Simulation summary

formula & space group & system & theory & remark & result \\
\hline
indium gallium zinc oxide & R3m, no. 160 & Pb$_{Ga}$, ordered structure, charge state +1, phonon-carrier scattering neglected, defect concentration 1×10²⁰ cm⁻³, directionally averaged & PBEsol (partly with r²SCAN force constants) + T-matrix and Boltzmann transport & the same calculation in r2SCAN missed its lab check on dopants that give free carriers; the defect's scattering is probably a little low; the real, disordered material conducts heat much less well & lattice thermal conductivity at 300 K (with only the defect's force-constant change) 20.8 W/(m K) \\
alpha-alumina & - & N$_{i}$, q = +3, without phonon-carrier scattering, orientational average & r²SCAN + T-matrix and Boltzmann transport & this method missed its lab check on dopants that give free carriers; the defect's scattering is probably a little low & lattice thermal conductivity at 300 K (1e17 defects/cm³) 39.5 W/(m K); lattice thermal conductivity at 300 K (1e18 defects/cm³) 39.3 W/(m K); lattice thermal conductivity at 300 K (1e19 defects/cm³) 37.6 W/(m K); lattice thermal conductivity at 300 K (1e20 defects/cm³) 28.4 W/(m K); lattice thermal conductivity at 300 K (1e21 defects/cm³) 14.5 W/(m K) \\
3C-silicon carbide & F$\bar{4}$3m, no. 216 & Fe$_{Si}$, 1 × 10^20 defects per cm^3, each with charge +2 and 2 unpaired electrons, no phonon scattering by free carriers & HSE06 (partly with r²SCAN force constants) + T-matrix and Boltzmann transport & the same calculation in r2SCAN missed its lab check on dopants that give free carriers; the defect's scattering is probably a little low; leaves out scattering by the defect's spin or reorientation; may not be converged in the phonon mesh; from a small supercell, whose images affect the defect strongly & lattice thermal conductivity at 300 K (with only the defect's force-constant change) 322 W/(m K) \\